{"formula": "InMgO4V", "sg": "Imma, no. 74", "xc": "PBEsol+SOC", "density of states within about 0.4 eV of the Fermi level [states/eV per atom]": 0.417, "largest spin moment on one atom [μB]": 1.821, "largest orbital moment on one atom, in size [μB]": 0.067}
{"formula": "O9SnSr3Ti2", "sg": "P-3m1, no. 164", "case": "neutral oxygen vacancy (V_O) (next to 2 Ti), supercell size: 30 atoms", "xc": "PBEsol", "remark": "doubtful: the moment doesn't fit the electron count, so bands are partly filled on this k-mesh", "calculated widest gap near the Fermi level [eV]": 2.284, "calculated gap between filled and empty levels [eV]": 0.000}
{"formula": "Ga6NAs4Sb", "sg": "Cm", "xc": "MS-B86bl", "density of states within about 0.4 eV of the Fermi level [states/eV per atom]": 0.099}
{"formula": "1T-PdTe2", "case": "nitrogen-on-tellurium substitution (N_Te), 1 out of 18", "xc": "HISS", "density of states within about 0.4 eV of the Fermi level [states/eV per atom]": 0.335}
{"formula": "tetragonal Heusler CoRh2Sb", "xc": "PBEsol+DMFT", "largest lasting moment of a d shell in the paramagnet [μB]": 1.700, "largest instantaneous moment of a d shell [μB]": 1.898}
{"formula": "CuLa2NiO6", "case": "(11-20) thin film, slab thickness of about 11 Å", "xc": "PBEsol", "density of states within about 0.2 eV of the Fermi level [states/eV per atom]": 0.336}
{"formula": "Al3Mn2Ni", "sg": "P4/mmm, no. 123", "case": "(101) surface plane, 8.0 Å thin film", "xc": "HSE06", "remark": "doubtful: it includes the strain energy of another functional's geometry", "surface energy [J/m2]": 1.58}
{"formula": "Sb4STe5", "sg": "Cm", "case": "sheet, 2 layers", "xc": "LDA", "remark": "doubtful", "ionization potential [eV]": 4.75}
{"formula": "TiTa5Al2C4", "sg": "P3m1", "case": "Ga substituting for Al (next to 6 Al and 6 Ta), 1 in 8", "xc": "HSE06", "substitution energy [eV]": 0.09}
{"formula": "ZrAg2In", "sg": "Fm-3m", "case": "(110) surface, 7.1 Å film", "xc": "r²SCAN+SOC", "density of states within about 0.2 eV of the Fermi level [states/eV per atom]": 0.641}
{"formula": "FGaS", "sg": "P3m1, no. 156", "xc": "rVV10", "hole mass (harmonic mean over directions) [m_e]": 1.751}
{"formula": "Ti2Mo2Rh", "sg": "I4/mmm", "case": "Nb substituting for Mo, 1 in 10", "xc": "r²SCAN", "density of states within about 0.4 eV of the Fermi level [states/eV per atom]": 0.495}
{"formula": "AuLa5Ru2", "sg": "Fmmm, no. 69", "case": "nickel-on-ruthenium substitution (Ni_Ru), 1 out of 8", "xc": "MACE-MPA-0 (machine-learned potential)", "substitution energy [eV]": 0.20}
{"formula": "CHf4N5Ti2", "sg": "P3m1, no. 156", "case": "neutral carbon vacancy (V_C), 48-atom supercell, elemental reference states", "xc": "r²SCAN", "formation energy [eV]": 2.34}
{"formula": "As2In3P", "sg": "Pm, no. 6", "case": "sulfur-on-phosphorus substitution (S_P) (site 1 of 2), 1 out of 4", "xc": "r²SCAN", "remark": "doubtful", "substitution energy [eV]": 0.00}
{"formula": "AsGa3Sb2", "sg": "Pmm2, no. 25", "xc": "r²SCAN", "calculated widest gap near the Fermi level [eV]": 0.208, "calculated gap between filled and empty levels [eV]": 0.208}